Calculated properties

r2SCAN run on CaF2 (No. 225), V(F), lowest formation energy configuration for each q (remark: not checked against measurements) finished: relaxation volume (charge 0) = 1.1 Å³
ωB97X-D3(BJ) run on an intermediate of the gas-phase oxidative addition Ru(acac)2(CO) + H2 → RuH2(acac)2(CO), singlet, with both the old and the new bonds; acac: acetylacetonate finished: entropy at 298 K and 1 bar relative to the separated reactants = -110.9 J/(mol K), total Hirshfeld charge on the first reactant's atoms = -0.07 e
HSE06 on r2SCAN geometries run on amorphous 2:1:2 indium-gallium-zinc oxide, Ga atom (bonded to 4 O; 3.14 Å from the defect) at an O vacancy (charge +2; the missing O was bonded to 2 In and 1 Zn; nearest metals In at 2.3 Å, In at 2.4 Å, Zn at 2.8 Å, In at 2.8 Å and In at 3.1 Å) (remark: such values missed their lab check; a learned potential made the glass) finished: quadrupole coupling C_Q of ⁷¹Ga = -10.2 MHz
rev-vdW-DF2 run on HfSe2 monolayer on a polar CuInP2Se6 monolayer, HfSe2 on the polar layer's Cu-bearing face, √3×√3 on 1×1 cells twisted by 30°, polar layer strained to fit with its dipole pointing at the interface (remark: not checked against measurements) finished: interlayer binding energy = 19.44 meV/Å², interlayer spacing between the facing atomic planes = 3.120 Å, electrostatic potential step (vacuum above minus below) = 0.219 V
B2GP-PLYP-D3(BJ)//ωB97X-D3(BJ) run on the gas-phase dissociative ionization e⁻ + MnOCl → MnO + Cl⁺ + 2 e⁻ (remark: not checked against measurements) finished: thermochemical threshold energy at 0 K = 16.85 eV
optB86b-vdW run on vdW trilayer of MoSe2 (AbA, bottom), MoSe2 (CaC, middle) and WSe2 (AcA, top), stacking written from the bottom layer up, anion sites capitalized, lattice mismatch fully accommodated by strain (remark: not checked against measurements) finished: valence band maximum relative to the vacuum above = -5.169 eV, conduction band minimum relative to the vacuum above = -4.105 eV
scalar-relativistic MP2 run on isolated neutral Rh–Pd atom pair, lowest-lying state found, classical elastic scattering, repulsive part of the interaction, vs. relative kinetic energy (remark: not checked against measurements; less sure, as one determinant describes the pair poorly) finished: momentum-transfer cross section (at 100 eV) = 4.72 Å², momentum-transfer cross section (at 300 eV) = 3.10 Å², momentum-transfer cross section (at 1000 eV) = 1.82 Å², momentum-transfer cross section (at 3000 eV) = 1.01 Å²
ωB97X-D3(BJ) run on transition state of the gas-phase protolysis Cu(Me-amd) + N2H4 → Cu(NH2NH) + HMe-amd, singlet path; HMe-amd: N,N'-dimethylacetamidine, Me-amd: N,N'-dimethylacetamidinate finished: magnitude of the imaginary frequency = 1206 cm-1, total Hirshfeld charge on the first reactant's atoms = 0.14 e
PBEsol on r2SCAN+rVV10 geometries run on rutile TiO2 with 1 In for Ti and 1 interstitial H in 8 formula units, lowest arrangement found, stress-free, space group P1, the ideal rutile cell's axes a ≤ b (remark: not checked against measurements) finished: mean Born effective charge of O along a = -2.81 e, mean Born effective charge of O along b = -2.83 e, mean Born effective charge of O along c = -3.28 e, mean Born effective charge of H along a = 0.84 e, mean Born effective charge of H along b = 0.47 e, mean Born effective charge of H along c = 0.39 e
r2SCAN run on Rh (No. 225), interstitial N (N(i)) diffusion, N in 3-fold Rh coordination at the rate-determining saddle point for three-dimensional diffusion (remark: rough, from a coarse k-mesh) finished: relaxation volume = 11.4 Å³
r2SCAN+rVV10//rev-vdW-DF2 run on the reaction Ir(CH2CHCH2)(CO)2* → Ir(CO)2* + CH2CHCH2* on Ir(111) (remark: this method puts whole depositions too far uphill) finished: reaction energy (each species adsorbed separately) = 0.05 eV
PBE0-D3(BJ)//ωB97X-D3(BJ) run on gas-phase dissociative ionization e⁻ + ZnEt(iBu) → Zn(iBu) + C2H5⁺ + 2 e⁻ (remark: not checked against measurements) finished: thermochemical threshold energy at 0 K = 10.86 eV
PBEsol ΔSCF on r2SCAN+rVV10 geometries run on clean RuAl(110), Cl atom (bonded to B) of intact adsorbed BCl3, surface coverage 1.00 nm⁻² (remark: its lab check passed, but had no case like this; at best metastable, as a reacted form is lower; a charge-transfer final state, so the main line may lie higher) finished: core-level Cl 2p3/2 binding energy (from the Fermi level, calibrated to one measured line) = 200.62 eV
LAK run on ZrAs2 (No. 62), crystal structure from r2SCAN, cell edges b, a, c in order of increasing length finished: product ρλ of resistivity and mean free path (constant mean free path, along a) = 48.2 ×10⁻¹⁶ Ω m², product ρλ of resistivity and mean free path (constant mean free path, along b) = 67.4 ×10⁻¹⁶ Ω m², product ρλ of resistivity and mean free path (constant mean free path, along c) = 149 ×10⁻¹⁶ Ω m², product ρλ of resistivity and mean free path (constant mean free path, from the conductivity's mean over directions) = 70.9 ×10⁻¹⁶ Ω m²
r2SCAN run on IrO2 (No. 136), interstitial W (W(i)) diffusion finished: Bader charge of W (in the lowest state) = 2.70 e, magnetic moment of W (in the lowest state) = 0.0 μB, relaxation volume (in the lowest state) = 16.5 Å³, shortest W-O distance (in the lowest state) = 1.89 Å, shortest W-Ir distance (in the lowest state) = 2.40 Å
RPBE+D4 run on coincidence interface of Ir(111) with two sheets of graphene, near-coincidence match of 13:16 surface cells, in-plane rotation 13.9°, misfit accommodated by straining graphene -0.5% and -0.5% (remark: the same calculation in r2SCAN missed its lab check; an idealized interface) finished: work of adhesion = 0.75 J/m²
harmonic transition-state theory on optB88-vdW//rev-vdW-DF2 run on reaction Al(CH3CH(CH2)CH3)2(iPr-amd)* → Al(CH3CH(CH2)CH3)(iPr-amd)* + CH3CH(CH2)CH3* on Al-terminated θ-CuAl2(001), iPr-amd: N,N'-diisopropylacetamidinate (remark: the same calculation in rev-vdW-DF2 missed its lab check on barriers) finished: log10 of the forward rate constant in s⁻¹ (200 °C) = 1.0, log10 of the forward rate constant in s⁻¹ (300 °C) = 2.8, log10 of the forward rate constant in s⁻¹ (400 °C) = 4.0, log10 of the backward rate constant in s⁻¹ (300 °C, per site at unit coverages) = -0.7, log10 of the reaction probability per collision from the gas (300 °C) = -4.8
PBE0-D3(BJ)//ωB97X-D3(BJ) run on gas-phase dissociative ionization e⁻ + HfCl2(OMe) → HfCl2⁺ + OCH3 + 2 e⁻ (remark: not checked against measurements) finished: thermochemical threshold energy at 0 K = 12.58 eV
rev-vdW-DF2 with HSE06 band edges run on ZrO2 (P42/nmc), W on Zr's site, with the pure elements as reservoirs (remark: not checked against measurements) finished: formation energy with Fermi level in mid gap = 4.34 eV, most stable charge with Fermi level in mid gap = 2 e
DD-PBE0 run on interstitial hydrogen in amorphous indium zinc oxide (In:Zn = 2:1), Δμ = 0 relative to ½H2, EF = CBM, sample 2 with 168 atoms (remark: a learned potential made the glass; the activation energy is too high, to judge by measurements) finished: lowest formation energy plus long-range migration barrier (charge +1) = -0.02 eV
a collision-limit estimate on CCSD(T)//PBE0-D3(BJ) run on gas-phase reaction MoCp2H2 → MoCp2H + H (remark: not checked against measurements) finished: log10 of an upper bound on the high-pressure rate constant in s⁻¹ (200 °C) = -14.8, log10 of an upper bound on the high-pressure rate constant in s⁻¹ (300 °C) = -9.2, log10 of an upper bound on the high-pressure rate constant in s⁻¹ (400 °C) = -5.3
CCSD(T)//ωB97X-D3(BJ) run on O⁺ fragment ion production via e⁻ + MoO(NH2) → Mo(NH2) + O⁺ + 2e⁻ in the gas phase (remark: not checked against measurements; a large triples correction; a structure keeps a stray imaginary mode) finished: thermochemical threshold energy at 0 K = 20.19 eV
a mean-field microkinetic model on RPBE//rev-vdW-DF2 (worse than guessing on published processes) run on thermally activated atomic layer deposition of NiSi2 on the Si termination of NiSi2(111) by alternating exposure to Ni(N,N,N',N'-tetramethylethylenediamine)Cl2 and then Si3H8, doses: 10 Pa for 2 s then 100 Pa for 10 s, with 5 s purges, tmeda: tetramethylethylenediamine (remark: this model missed its lab check; growth from the precursor alone may be false; the model has no sink for the precursor's carbon, so any that stays limits growth; some by-products' volatility is assumed; the precursor may be bound too weakly, as this method favours another spin; saturation is unsure, as dense layers rebuild the surface; no growth of NiSi2; that may be false, as this functional puts deposition too far uphill) finished: net Ni growth per cycle (100 °C) = 0.00 atoms/nm², net Si growth per cycle (100 °C) = 0.00 atoms/nm²
r2SCAN + defect scattering theory run on Al3Nb (No. 139), Ni(Al), 2b sublattice of Al, Strukturbericht D0_22 (remark: not checked against measurements; only the initial slope, as a whole at.% may add far less; it's magnetic in only some functionals) finished: residual resistivity in the dilute limit (averaged over directions) = 129 μΩ cm per at.%, residual resistivity in the dilute limit (along a) = 128 μΩ cm per at.%, residual resistivity in the dilute limit (along c) = 132 μΩ cm per at.%
scalar-relativistic MP2 run on isolated neutral Ar–As atom pair, lowest state found, head-on (180° c.m. scattering), c.m. energies (remark: not checked against measurements) finished: distance of closest approach (at 1000 eV) = 0.523 Å
rev-vdW-DF2 run on dimerized Ge(100)-(2×1) slab with one Ge–OH and one Ge–H bond per dimer (all Ge–OH on the same side of the row), band of the torsion of OH bonded to Ge (the higher in wavenumber of 2 such; one mode per cell) at the reacting site after the step O-H* + SiMe3(NMe2) → O-SiMe3* + HNMe2, 1.3 nm² per periodic cell (remark: the product may have lower forms) finished: harmonic wavenumber = 487 cm-1
LAK on r2SCAN geometries run on amorphous InGaZnO4 with a low mass density of 5.24 g cm⁻³, Zn atom (neighbours O at 1.90, 1.95, 2.07 and 2.11 Å; H at 1.77 Å; nearest metal Ga at 2.91 Å; 1.77 Å from the defect) at interstitial H (charge 0; as H on metal; nearest metals Zn at 1.8 Å, In at 2.4 Å, Zn at 2.6 Å, In at 2.7 Å and Zn at 2.8 Å) (remark: a learned potential made the glass; the structure isn't a minimum in HSE06; the isotropic part lacks core polarization; this form is never the stable one in HSE06) finished: isotropic ⁶⁷Zn hyperfine coupling = -78.4 MHz, principal ⁶⁷Zn hyperfine value (smallest in size) = -63.5 MHz, principal ⁶⁷Zn hyperfine value (middle in size) = -71.9 MHz, principal ⁶⁷Zn hyperfine value (largest in size) = -99.8 MHz
scalar-relativistic MP2 run on isolated neutral Ru–Tl atom pair, state: lowest found, energy reference: free atoms (remark: not checked against measurements) finished: interaction energy (0.7 Å apart) = 1285.1 eV, interaction energy (0.8 Å apart) = 756.7 eV, interaction energy (0.9 Å apart) = 458.7 eV, interaction energy (1 Å apart) = 287.8 eV
r2SCAN+rVV10 run on single-atom Hf on a suspended graphene sheet with a 4O-substituted divacancy rim, transition-state structure for through-plane migration across the sheet finished: deformation energy of the sheet = 8.04 eV
PBEsol on rescaled r2SCAN geometries run on PtAl2 (Fm-3m), Cl trapped at a vacancy of Al (remark: not checked against measurements; a lower, broken-up form of the interstitial isn't counted) finished: log10 of the vacancies per host atom needed to trap half of the Cl (100 °C) = -33.5, log10 of the vacancies per host atom needed to trap half of the Cl (400 °C) = -18.1, log10 of the vacancies per host atom needed to trap half of the Cl (800 °C) = -10.9
CCSD(T)//ωB97X-D3(BJ) run on oxidative addition CuCl(g) + H2O(g) → CuH(OH)Cl(g) (remark: the same calculation in ωB97M-V missed its lab check on transition metals' reaction enthalpies; a large T1 diagnostic; a species has a lower, rearranged form; a species is a high-lying triplet, not what would really form) finished: reaction enthalpy at 298 K = 252.8 kJ/mol
harmonic transition-state theory on rev-vdW-DF2 run on ScI3_ads + Al_ads → ScI2_ads + AlI_ads on (Al,Sc)-terminated Al3Sc(111) (remark: this method missed its lab check on barriers) finished: log10 of the forward rate constant in s⁻¹ (200 °C, per site at unit coverages) = 2.5, log10 of the forward rate constant in s⁻¹ (300 °C, per site at unit coverages) = 4.2, log10 of the forward rate constant in s⁻¹ (400 °C, per site at unit coverages) = 5.4, log10 of the backward rate constant in s⁻¹ (300 °C, per site at unit coverages) = 12.0